Formula, Space group, System, Theory, Remark, Result, experimental value
high quartz (O2Si), -, "+1.5% [1-100] uniaxial strain, lateral dimensions fixed", PET-OMat-S (machine-learned potential), -, energy difference ΔE with respect to the unstrained lattice 1.963 meV/atom; longitudinal stress in uniaxial tension (+) or compression (−) 2.962 GPa, -
O6Sr2TiZr, I4/m, +3% isotropic strain within the (110) plane, rigid-ion Morse (force field), -, volume per atom 14 A^3/atom, -
Ga6N5P, P3m1, -, PET-OMAD-S (machine-learned potential), -, E_form -0.5 eV atom⁻¹, -
InN6Sc5, R32, -, DFT-LDA, -, calculated band gap 1.1 eV, -
B3P2As, I-4m2, -, GFN1-xTB (tight binding), without LO-TO splitting, top zone-centre optical mode 764 cm⁻¹, -
C7PbSi6, R3m, "-1.5% (0001) biaxial strain, out-of-plane dimension fixed", GGA-PBEsol, -, DOS within ~0.4 eV of EF 0.043 states/eV per atom; energy difference ΔE with respect to the unstrained lattice 8.613 meV/atom; average of the two in-plane principal stresses (tension taken as positive) -8.277 GPa, -
CdS4Sn3, P4mm, -, rev-vdW-DF2, -, a-axis lattice constant 7.046 Å; unit-cell edge length c 3.994 Å; crystal density 4.998 g cm⁻³; avg. NN distance rNN 2.656 Å, -
cubic NZr, -, -, DFT-LDA, -, compression modulus 286 GPa, bulk modulus = 248 GPa